3R-CaGe2 [R-3m], (11-20) surface, 3.9 Å film by PBEsol => electronic density of states near the Fermi level (within about 0.2 eV) 0.411 states/eV per atom
Sc6Ir5Pt (010) [Cmmm, orthorhombic], d_slab = 6.6 Å by HSE06 => electronic density of states near the Fermi level (within about 0.2 eV) 0.334 states/eV per atom
Zr6PdTe2 (10-10) [P-62m, hexagonal], d_slab = 6.7 Å by HSE06 => electronic density of states near the Fermi level (within about 0.2 eV) 1.262 states/eV per atom
La4Ir2Rh [C2/m] by PBEsol => electronic density of states near the Fermi level (within about 0.2 eV) 0.594 states/eV per atom, modulus of rigidity (Hill average) 20.43 GPa, isotropic Young's modulus in the Voigt–Reuss–Hill (VRH) scheme 55.44 GPa, ν_VRH 0.356, v_L (polycrystal) 3.189 km s⁻¹, S-wave velocity of the polycrystalline material 1.506 km s⁻¹
NiAu5In4 (110) [C2/m, monoclinic], d_slab = 11.8 Å by PBEsol => electronic density of states near the Fermi level (within about 0.2 eV) 0.436 states/eV per atom
AgCuAl3 (110) [I4mm, tetragonal], d_slab = 11.9 Å by r2SCAN (remark: doubtful) => electronic density of states near the Fermi level (within about 0.2 eV) 0.464 states/eV per atom
Ni2AuGa (100) [Pmma, orthorhombic], d_slab = 8.9 Å by r2SCAN => electronic density of states near the Fermi level (within about 0.2 eV) 0.586 states/eV per atom
NbMo3 [Fm-3m], (110) surface, 4.5 Å film by HSE12s => electronic density of states near the Fermi level (within about 0.2 eV) 0.798 states/eV per atom
Mg4FeRh5 (101) [P4/mmm, tetragonal], d_slab = 6.0 Å by HSE06 => electronic density of states near the Fermi level (within about 0.2 eV) 0.275 states/eV per atom, spin polarization near the Fermi level -17.11 %, highest spin moment of any atom 3.709 μ_B
Sc2CoGa (110) [Fm-3m, cubic], d_slab = 9.0 Å by r2SCAN (remark: not the ground state) => electronic density of states near the Fermi level (within about 0.2 eV) 0.602 states/eV per atom, spin polarization near the Fermi level -42.54 %, highest spin moment of any atom 1.397 μ_B
Hf6Si2P [P-62m, hexagonal] by r2SCAN => electronic density of states near the Fermi level (within about 0.2 eV) 0.252 states/eV per atom
CrIrNi [P21/m, monoclinic] by r2SCAN => electronic density of states near the Fermi level (within about 0.2 eV) 0.765 states/eV per atom
Pd2PtGe2 [Cmc21, orthorhombic] by HSE06 => electronic density of states near the Fermi level (within about 0.2 eV) 0.261 states/eV per atom
Au2Al, (110) film, film thickness ~10 Å by SCAN+rVV10 => electronic density of states near the Fermi level (within about 0.2 eV) 0.253 states/eV per atom
YPd2Au8, (100) film, slab thickness of about 7 Å, indexed in the ordered cell, Au atoms nearest the surface replaced with Ag by PBEsol (remark: doubtful) => electronic density of states near the Fermi level (within about 0.2 eV) 0.426 states/eV per atom
Ir2Pt (100) [I4/mmm, tetragonal], d_slab = 8.2 Å by HSEsol+SOC => electronic density of states near the Fermi level (within about 0.2 eV) 0.811 states/eV per atom
MoRhP (010) [Pnma, orthorhombic], d_slab = 7.8 Å by HISS => electronic density of states near the Fermi level (within about 0.2 eV) 0.589 states/eV per atom
ordered InSbSe1.5Te1.5 [C2/m, monoclinic], sheet, layer count 1 by HSE12 => electronic density of states near the Fermi level (within about 0.2 eV) 0.272 states/eV per atom
CaRuAsF [P4/nmm, tetragonal] by vdW-DF => electronic density of states near the Fermi level (within about 0.2 eV) 0.238 states/eV per atom
Rb3O4F [I4/mmm, tetragonal] by PBEsol => electronic density of states near the Fermi level (within about 0.2 eV) 1.362 states/eV per atom
CrIr2 [Cmcm], (001) surface, 8.5 Å film by r2SCAN+rVV10 => electronic density of states near the Fermi level (within about 0.2 eV) 1.080 states/eV per atom
titanium monotelluride [P4/nmm, tetragonal], sheet, layer count 1 by r2SCAN => electronic density of states near the Fermi level (within about 0.2 eV) 0.794 states/eV per atom
Ni2SnTe2 [P63/mmc], sheet, 1 layer by rev-vdW-DF2 => electronic density of states near the Fermi level (within about 0.2 eV) 0.543 states/eV per atom
ScPtIn2 [I4/mmm, tetragonal] by r2SCAN+SOC (remark: doubtful) => electronic density of states near the Fermi level (within about 0.2 eV) 0.486 states/eV per atom
YAu2In [P63/mmc], (10-10) surface, 12.2 Å film by SOGGA (remark: doubtful) => electronic density of states near the Fermi level (within about 0.2 eV) 0.558 states/eV per atom
LaAu2GaSi (100) [P4/nmm, tetragonal], d_slab = 10.8 Å by BLYP => electronic density of states near the Fermi level (within about 0.2 eV) 0.505 states/eV per atom
V3Cr (010) [Immm, orthorhombic], d_slab = 6.2 Å by vdW-DF-cx => electronic density of states near the Fermi level (within about 0.2 eV) 1.484 states/eV per atom
La2Cu2O5 (010) [Pbam, orthorhombic], d_slab = 20.8 Å by LDA => electronic density of states near the Fermi level (within about 0.2 eV) 0.317 states/eV per atom
SrRhGa (101) [P4/nmm, tetragonal], d_slab = 3.7 Å by MVS (remark: doubtful) => electronic density of states near the Fermi level (within about 0.2 eV) 0.460 states/eV per atom
Sr2PdNiAs4 (010) [Amm2, orthorhombic], d_slab = 11.1 Å by vdW-DF3-opt2 => electronic density of states near the Fermi level (within about 0.2 eV) 0.570 states/eV per atom
La2Ni2Zn [Immm, orthorhombic] by HSE06 => electronic density of states near the Fermi level (within about 0.2 eV) 0.537 states/eV per atom
Co5Cu2 (11-20) [R-3m, rhombohedral], d_slab = 3.7 Å by LDA => electronic density of states near the Fermi level (within about 0.2 eV) 1.312 states/eV per atom, spin polarization near the Fermi level -71.87 %, highest spin moment of any atom 1.848 μ_B